orthorhombic Ni2YZr [Pmmn, orthorhombic], species: Fe O2
functional: r2SCAN meta-GGA
energy given off on taking up solid Fe: 0.06 eV per Fe atom
mass that the first step takes up as Fe: 25.0 %
energy given off on taking up O2: 12.48 eV per molecule
mass that the first step takes up as O2: 8.1 %

rhombohedral C3Ga2Ti4 [R-3m, rhombohedral], species: Fe
functional: r2SCAN meta-GGA
energy given off on taking up solid Fe: 0.34 eV per Fe atom
mass that the first step takes up as Fe: 6.8 %